DFT results

thermal Ir ALD on Ir(111) using Ir(EtCp)(CO)2 followed by CH3OH, doses: 10 Pa for 2 s then 100 Pa for 10 s, with 5 s purges by a mean-field microkinetic model on r2SCAN+rVV10//rev-vdW-DF2 (worse than guessing on published processes) (remark: this model missed its lab check; the precursor already loosens a ligand as it lands; the model has no sink for the precursor's carbon, so any that stays limits growth; no growth of Ir, with solid C favoured; that may be false, as this functional puts deposition too far uphill; not yet steady) -> net Ir GPC at 100 °C 0.00 atoms/nm²